Computed values

[HSE06] aluminum nitride (AlN), silicon-nitrogen pair (Si_Al–N_i), charge +1, spin 1/2, about Cs symmetry, nucleus: N with 1 N at 1.35 Å, 1 Si at 1.70 Å and 3 Al at 2.17 to 2.24 Å, part of the defect and with the most spin: isotropic ¹⁴N hyperfine coupling a = 16.1 MHz, axial ¹⁴N hyperfine coupling b (A∥ = a + 2b) = 25.6 MHz, quadrupole coupling eQVzz/h of ¹⁴N = -4.46 MHz, field-gradient asymmetry η = 0.19, net spin on the atom (in its Voronoi cell) = 0.486 electrons, net s spin on the atom (in its PAW sphere) = 0.011 electrons